Ta (space group No. 229), substitutional Os on the Ta site at the 1/2⟨111⟩ 71° mixed dislocation, b = 1/2⟨111⟩, ξ ∥ ⟨111⟩, (110) glide plane, defect repeated periodically every 8.5 Å along the line by PBEsol -> distance from Os to its nearest atom (at the core) 2.52 Å, Löwdin charge of Os (at the core) 0.24 e, distance of its best site from the core's centre 1.4 Å, excess Voronoi volume of its best site in the clean core -4.4 %